First-principles data

* ThCr2Si2-type BaRu2As2(101), 11.8 Å thick film: PET-MAD-S 1.6 (machine-learned potential) surface formation energy 1.4 J/m²
* YSc3In2N6(100) in #12, 14.6 Å thick film: DFT-LDA (remark: doubtful: it includes the strain energy of another functional's geometry) surface formation energy 2.5 J/m²
* Li2PtSb(110) in #216, 13.5 Å thick film: DFT (PBEsol) (remark: doubtful: it includes the strain energy of another functional's geometry) surface formation energy 0.8 J/m²
* InScZnO4(11-20) in #160, 8.5 Å thick film: MACE-MPA-0 (machine-learned potential) surface formation energy 1.0 J/m²
* Al2Cu in P-3m1, (0001) surface, 18.7 Å film: DFT (PBE) surface formation energy 1.2 J/m²
* ZrSi2 (zirconium disilicide) in #70, (110)-oriented surface, 11.0 Å thick film: DFT (PBE) surface formation energy 2.0 J/m²
* BiPO4 in Cmcm, (001) surface, 7.2 Å film: DFT (PBEsol) surface formation energy 0.3 J/m²
* BiSb (bismuth antimonide) in #160, (11-20)-oriented surface, 8.9 Å thick film: PBEsol+D3 (remark: doubtful: it includes the strain energy of another functional's geometry) surface formation energy 0.6 J/m²
* FeCo3(11-20) in #187, 7.4 Å thick film: CHGNet 0.3.0 (machine-learned potential) surface formation energy 1.7 J/m²
* C40 chromium disilicide(0001) in #180, 10.6 Å thick film: DFT (PBE) (remark: doubtful) surface formation energy 1.9 J/m²
* MgAgN(010) in #62, 7.1 Å thick film: PET-OMAD-S (machine-learned potential) surface formation energy 1.2 J/m²
* Al2CS(11-20) in #160, 10.4 Å thick film: DFT (PBE) surface formation energy 1.1 J/m²
* TaVH in Cm, (010) surface, 8.1 Å film: DFT (PBE) (remark: doubtful: it includes the strain energy of another functional's geometry) surface formation energy 2.7 J/m²
* PtNiGeSi(010) in #11, 3.6 Å thick film: r2SCAN meta-GGA (remark: doubtful: it includes the strain energy of another functional's geometry) surface formation energy 1.1 J/m²
* L12 Pd3Sn(111), 9.2 Å thick film: DFT (PBEsol) surface formation energy 1.4 J/m²
* alpha-stannous sulfide(110) in #62, 7.6 Å thick film: PET-OMAD-S (machine-learned potential) surface formation energy 0.4 J/m²